Simulation summary

[RPBE//r2SCAN+rVV10] bare α-Al2O3(0001), reaction WCl5 → WCl4* + Cl* (dissociative adsorption), 1.37 nm² cell (remark: not checked against measurements): energy of reaction from isolated reactants to product = -1.36 eV, reaction energy from infinitely separated reactants to the product, best site found = -1.70 eV
[ωB97M-V/C-PCM//B3LYP-D4] Hf-O bond cleavage in the Hf(OH)3-OTi(OH)3 cluster model of doped or mixed HfO2 by HCl in aqueous solution, 3 additional explicit water molecules, 1 M preassociated etchant, incoming ligand binds to the metal first (remark: this method missed its lab check; the metal has fewer neighbors than in many solids, so may react far more easily than its film; the metal may hold too few waters; ωB97M-V's barriers on metals are below measured ones; forms with a further bridge, which can be much lower, were left out): effective activation Gibbs energy at 25 °C (maximum rise above the lowest preceding minimum, reactants included) = 65.3 kJ/mol, decadic logarithm of the Eyring–Polanyi rate per bond in s⁻¹ at 25 °C with the pre-formed etchant complex at 1 mol dm⁻³ = 1.3
[DFT (r2SCAN)] In2O3 with an amorphous structure, In atom (bonded to 6 O; 3.24 Å from the defect) at two interstitial H from a split H2 (charge 0; as one H on metal and a hydroxyl; the metals nearest to either H are In at 1.7 Å, In at 2.7 Å, In at 2.8 Å, In at 2.9 Å and In at 3.2 Å) (remark: such values missed their lab check, which had only other elements; a learned potential made the glass; includes a lasting rearrangement of the glass): ¹¹⁵In NMR quadrupolar coupling parameter C_Q = -279 MHz, quadrupolar asymmetry parameter η_Q = 0.23
[hybrid DFT (HSE06)] Sr-doped wurtzite Zn0.67Mg0.33O with Sr on 16.7% of cation sites, zero external stress, random alloy modelled by one Zn24Mg16Sr8O48 SQS, no domain walls (remark: the same calculation in r2SCAN+rVV10 missed its lab check): piezoelectric charge constant d33 = 19.1 pm/V, piezoelectric charge constant d31 = -8.2 pm/V, piezoelectric charge constant d15 = -12.0 pm/V, d33,f piezo coefficient of a clamped thin film (c-axis direction) = 9.83 pm/V